Computed values

At the HISS level, an N dangling bond (backed by two Si) with added OH near the interface of Si4O5N2 on Si(001) (at a depth of 4.5 Å in amorphous Si4O5N2 from interface 2) (remark: one site in one model; the site was built around H, so may be tight; a lower structure may be missing; not checked against measurements) shows a passivation reaction energy (negative = exothermic) with O2 and H2 molecules as reservoirs, E_F at mid-gap of Si of -1.77 eV and an E(products) − E(reactants) for passivation by H2O yielding 1/2 H2, with ε_F at silicon midgap of 0.98 eV. At the binary-encounter-Bethe (BEB) theory on Hartree-Fock orbitals with an ωB97M-V threshold level, gaseous Ti(CF3)4 (name: tetrakis(trifluoromethyl)titanium) (remark: not checked against measurements; its ionization threshold is unsure) shows a maximum total electron-impact ionization cross section of 18.6 Å² and an electron energy at the ionization cross section maximum of 126 eV. At the r2SCAN+rVV10 level, polar orthorhombic (Pca21) ZrO2 with Sr on 6.25% of the cation sites and compensating vacancies on 3.12% of the O sites ((111) film at 0% biaxial strain, one quasi-random Zr30Sr2O62 cell, uniform polarization reversal through the tetragonal structure) (remark: not checked against measurements; the tetragonal structure is distorted; the reversed state isn't stable) shows a barrier for reaching the tetragonal structure of 25.9 meV per formula unit. According to HSE06-D3(BJ)//r2SCAN+rVV10, the reaction O-H* + AlMe3 → O-AlMe2* + CH4 (first ligand exchange) on hydroxylated (010) surface of β-Ga2O3 with terminal and bridging OH densities of 5.8 and 5.8 nm⁻², respectively (periodic surface cell, 1.37 nm²) (remark: r2SCAN+rVV10 missed its lab check on barriers) has a barrier height referenced to the adsorbed state of 0.55 eV, a TS energy vs. separated reactants of -0.98 eV and a reverse activation energy from the adsorbed products of 2.24 eV. According to DD-r2SCAN, interstitial O next to interstitial O in β-Si3N4 in P63/m (net spin 0 μB at charge -2 and 1 μB at charge -3, in a metastable form at charge -2) (remark: a lower electronic state was found; one charge is never the lowest (negative U); the pair isn't bound at some charges; such values missed their lab check) has an energy released on relaxing charge state -2 from the equilibrium geometry of charge state -3 to its own of 2.64 eV, a S_HR in charge state -2, from the geometry of charge state -3 of 43, a ħΩ (charge -2, -2/-3 configuration coordinate) of 59 meV and a ħΩ (charge -3, -2/-3 configuration coordinate) of 42 meV. According to r2SCAN with HSE06 band edges, a P interstitial defect in B4C in Cm, #8 (remark: a lower state may be missing; a further charge may be stable) has an upper limit of the stable charge-state range of 3 e. According to PBEsol on r2SCAN geometries, Mo-site Sb in amorphous Mo2C (averaged over the different sites) (remark: not checked against measurements; a learned potential made the glass; some hops differ from the host atom's; only 2 sites gave a value; sites were chosen for an easy hop of the host's atom) has a Q − Q_self for the vacancy hop, with Mo as the self-diffusing atom (barrier difference less binding) of -0.77 eV. At the optB88-vdW//rev-vdW-DF2 level, the reaction Ru(CH2CHCHCH2)(PhEt)* → Ru(CH2CHCHCH)(PhEt)* + H* on Ru(10-15) precovered with 5.9 O per nm² (1.69 nm² cell, PhEt: ethylbenzene) (remark: the same calculation in rev-vdW-DF2 missed its lab check on clean surfaces' barriers; the layer rearranges into a higher form than its reference, and a lower one may exist; the search may have missed a lower arrangement of the layer) shows an activation energy (E_a) relative to the adsorbed reactant state of 0.70 eV and an E_TS − E(gas-phase reactant) of -2.27 eV. At the PBEsol level, Mg segregant at the Ta-terminated Rh(111)/WC-type TaN(0001) coincidence interface (A = 1.00 nm² per solute, coincidence lattice of 16:13 surface meshes, azimuthal rotation 13.9°, TaN strained by 1.5% and 1.5%) (remark: the same calculation in r2SCAN missed its lab check; an idealized interface, with no sites tried inside the TaN; the conductor would break within itself first) shows a ΔW_sep per solute atom (Rice-Wang), solute on the Rh fracture surface, negative for embrittlement of -0.73 eV. According to r2SCAN, an added Ni atom in a-MgSiO3 (q = +1, average of the lowest-energy sites of the cells) (remark: this method missed its lab check; a learned potential made the glass) has a minimum interatomic distance to Ni of 1.95 angstrom. At the r2SCAN+rVV10 level, the reaction Si-O + H2 → Si-H + H-O of one molecule with one Si-O bond in BSG (Si30B8O72, B:Si = 4:15) (attack at the Si of one SiO4 unit, 1.62 Å bond taken as typical, leaving O shared by 2 Si with a bridging angle of 136°) (remark: this method missed its lab check on reaction energies; the glass is a bond-switching model) shows a Δ_rG at 25 °C and gas partial pressures of 1 bar each of 1.85 eV, a Δ_rG at 400 °C and gas partial pressures of 1 bar each of 2.32 eV and a Δ_rG at 900 °C and gas partial pressures of 1 bar each of 2.95 eV. According to RPBE//r2SCAN+rVV10, the reaction Al(NH2)2* + F* → Al vacancy + AlF(NH2)2(g) at a top Al atom (originally bonded to 6 F) on alpha-AlF3 (01-12), 6-fold coordinated site (1.92 nm^2 surface supercell) (remark: not checked against measurements) has an E_des of the etch product of 3.91 eV. At the r2SCAN+rVV10 level, the reaction Ni* + 2 Cl* + 2 NH3(g) → Ni vacancy + Ni(NH2)2(g) + 2 HCl(g) at a top Ni atom (originally bonded to 5 Cl) on (10-14) NiCl2 surface (1.44 nm^2 surface supercell) (remark: this method missed its lab check on which materials etch; another spin state is close in energy) shows an overall reaction energy, normalized per atom removed of 5.53 eV. According to harmonic transition-state theory on RPBE//rev-vdW-DF2, *AlH(CH3)2 → *Al(CH3)2 + *H on the Al/Ru-terminated RuAl(110) facet (remark: it probably has a faster way to split) has a base-10 logarithm of the forward reaction rate constant in s⁻¹ at 200 °C of 12.5, a base-10 logarithm of the forward reaction rate constant in s⁻¹ at 300 °C of 12.9, a base-10 logarithm of the forward reaction rate constant in s⁻¹ at 400 °C of 13.1, a log10 of the backward rate constant in site⁻¹ s⁻¹ at 300 °C and unit coverages of 12.1 and a log10 of the reactive sticking coefficient at 300 °C of 0.0. At the PBEsol on r2SCAN geometries level, chromium on the molybdenum sublattice at the γ_us configuration for (112) slip by 1/2[11-1] in Mo in Im-3m, #229 (remark: not checked against measurements; the guest's magnetic state differs between sites; this method finds another magnetic state) shows an E_seg at the site nearest the fault plane, negative for binding of -0.183 eV. At the r2SCAN ΔSCF on r2SCAN+rVV10 geometries level, an N atom (in C6H19HfN3; bonded to H, 2 C and Hf; donating an H bond to O) of reacted Hf(NMe2)4 (split into C6H19HfN3 (with H from the slab, on Hf and O) and C2H7N (with H from the slab, with no bond to the surface)) on hydroxyl-covered m-HfO2(-111) with terminal OH at 2.3/nm², bridging OH at 2.3/nm² and H2O at 2.3/nm² (adsorption density 0.76 nm⁻²) (remark: its lab check passed, but had no case like this; other products may be lower) shows an E_B(N 1s) (adsorbate-free surface E_vac = 0, calibrated to one experimental line) of 404.89 eV.